DFT results

According to r2SCAN+rVV10, tetragonal BeMgTe₂ [I4̄2d] has a volume per atom of 27.4 Å3/atom. At the r²SCAN level, Ni3Al2Ge [P4/mmm] shows a bulk modulus of 170 GPa. At the r2SCAN+U+rVV10 level, orthorhombic MoB₂O₆ [Pbcm] shows a magnetic moment of 0.00 μ_B/atom. According to r²SCAN, the triclinic Ga₂Be₆Cd₂₇S₃₅ (011̄) surface [P1] has an E_surf of 0.58 J/m2.